Simulation summary

MoSi2 in I4/mmm, interstitial Ir / PBEsol on r2SCAN geometries (remark: not checked against measurements; may not be converged with the cell's size) / solution energy (against bulk Ir): 4.49 eV
WSi$_{2}$ in I4/mmm, tetragonal, point defect Nb$_\text{Si}$, chemical potentials bounded by the elemental phases or spontaneous vacancy formation, competing compounds not considered / PBEsol on r2SCAN geometries (remark: not checked against measurements; may not be converged with the cell's size) / solution energy (W-rich, Nb from bulk Nb): 2.26 eV / solution energy (Si-rich, Nb from bulk Nb): 2.93 eV
TaN in P$\bar{6}$2m, hexagonal, point defect Bi$_\text{Ta}$, most favorable crystallographically distinct site, rich conditions limited only by the pure elements or spontaneous vacancies, no other intermetallics or compounds included / PBEsol on r2SCAN geometries (remark: not checked against measurements; may not be converged with the cell's size) / solution energy (Ta-rich, Bi from bulk Bi): 5.03 eV / solution energy (N-rich, Bi from bulk Bi): 2.35 eV
RhAl in Pm$\bar{3}$m, cubic, point defect Cr$_\text{Rh}$, chemical potentials bounded by the elemental phases or spontaneous vacancy formation, competing compounds not considered / PBEsol on r2SCAN geometries (remark: not checked against measurements) / solution energy (Rh-rich, Cr from bulk Cr): 2.41 eV / solution energy (Al-rich, Cr from bulk Cr): 0.47 eV
Mo3Al in Pm-3n, Bi on Al's site / r²SCAN (remark: not checked against measurements) / solution energy (against bulk Bi and bulk Al): 2.99 eV
a-GeSe, one N2 molecule, at the minimum-energy site of one simulation cell, centre 2.22 Å from the closest atom of the guest-free glass, closest contact N···Ge = 2.95 Å / r2SCAN+rVV10 (remark: not checked against measurements; a learned potential made the glass; bonds of the glass change) / solution energy (from the free gas, negative if bound): 0.40 eV / zero-point correction to the solution energy: 0.04 eV
VN in P$\bar{6}$m2, hexagonal, point defect Nb$_\text{V}$ / RPBE on r2SCAN geometries (remark: not checked against measurements) / solution energy (against bulk Nb and bulk V): 0.56 eV
TaSi2 in P6222, Re on Ta's site / RPBE on r2SCAN geometries (remark: not checked against measurements) / solution energy (against bulk Re and bulk Ta): 0.82 eV
Ta$_{4}$N$_{5}$ in I4/m, tetragonal, point defect Ca$_\text{i}$ / PBEsol on r2SCAN geometries (remark: not checked against measurements) / solution energy (against bulk Ca): -0.01 eV
W$_{2}$N in I4$_{1}$/amd, tetragonal, point defect Si$_\text{N}$ / RPBE on r2SCAN geometries (remark: not checked against measurements; the host's order may not be its lowest) / solution energy (against bulk Si and N2): 3.78 eV
Mo$_{2}$C in Pbcn, orthorhombic, point defect Bi$_\text{C}$, chemical potentials bounded by the elemental phases or spontaneous vacancy formation, competing compounds not considered / optB86b-vdW on r2SCAN geometries (remark: not checked against measurements) / solution energy (Mo-rich, Bi from bulk Bi): 8.21 eV / solution energy (C-rich, Bi from bulk Bi): 8.77 eV
Ta2C in P-3m1, In on C's site / optB86b-vdW on r2SCAN geometries (remark: not checked against measurements) / solution energy (against bulk In and diamond): 9.47 eV
Pd$_{2}$Si in P$\bar{6}$2m, hexagonal, point defect Sc$_\text{Pd}$, most favorable crystallographically distinct site, rich conditions limited only by the pure elements or spontaneous vacancies, no other intermetallics or compounds included / PBEsol on r2SCAN geometries (remark: not checked against measurements) / solution energy (Pd-rich, Sc from bulk Sc): -0.77 eV / solution energy (Si-rich, Sc from bulk Sc): -1.91 eV
an extra Zr atom in amorphous Ru80P20, relaxed from the largest voids, mean over sites / PBEsol on r2SCAN geometries (remark: not checked against measurements; a learned potential made the glass) / solution energy (against bulk Zr): -1.03 eV
Mo3Si in Pm-3n, Al on Si's site / PBEsol on r2SCAN geometries (remark: not checked against measurements) / solution energy (against bulk Al and bulk Si): 0.46 eV
HfC in Fm-3m, Pt on C's site / r²SCAN (remark: not checked against measurements) / solution energy (against bulk Pt and diamond): 3.91 eV
W$_{2}$C in P$\bar{3}$1m, trigonal, point defect Ta$_\text{i}$ / optB86b-vdW on r2SCAN geometries (remark: not checked against measurements; it pushes an atom of W off its site) / solution energy (against bulk Ta): 5.14 eV
IrO2 in P42/mnm, P trapped at a vacancy of Ir, P next to 6 O, including the vacancy's formation, P taken from PH3 with release of H2, removed Ir referred to the pure element / PBEsol on rescaled r2SCAN geometries (remark: not checked against measurements) / solution energy (without zero-point energy): -2.03 eV / solution energy (with zero-point energy from r2SCAN): -2.19 eV
Ta$_{2}$N in P$\bar{3}$1m, trigonal, point defect K$_\text{Ta}$, chemical potentials bounded by the elemental phases or spontaneous vacancy formation, competing compounds not considered / optB86b-vdW on r2SCAN geometries (remark: not checked against measurements) / solution energy (Ta-rich, K from bulk K): 5.09 eV / solution energy (N-rich, K from bulk K): 3.54 eV
V2N in P-31m, Cr on V's site / optB86b-vdW on r2SCAN geometries (remark: not checked against measurements) / solution energy (against bulk Cr and bulk V): 0.91 eV
In_i in amorphous LaAlO$_{3}$, defect charge +1, E$_{F}$ at mid-gap, mean over cells (lowest-energy site in each) / PBEsol on r2SCAN geometries (remark: not checked against measurements; a learned potential made the glass) / solution energy (against bulk In): 0.97 eV / solution energy (against a free In atom): -1.75 eV
Ta in P4$_{2}$/mnm, tetragonal, point defect Cr$_\text{Ta}$, lowest-energy inequivalent site / optB86b-vdW on r2SCAN geometries (remark: not checked against measurements) / solution energy (against bulk Cr): 0.10 eV
RhSi in Pnma, orthorhombic, point defect Ca$_\text{Si}$, chemical potentials bounded by the elemental phases or spontaneous vacancy formation, competing compounds not considered / optB86b-vdW on r2SCAN geometries (remark: not checked against measurements) / solution energy (Rh-rich, Ca from bulk Ca): 0.81 eV / solution energy (Si-rich, Ca from bulk Ca): 2.38 eV
interstitial Au impurity in hydrogenated silicon carbonitride dielectric (amorphous SiCN:H, [H] = 39 at.%), defect charge +1, E$_{F}$ at mid-gap, mean over cells (lowest-energy site in each) / r²SCAN (remark: not checked against measurements; the glass is a bond-switching model) / solution energy (against bulk Au): 2.23 eV / solution energy (against a free Au atom): -1.19 eV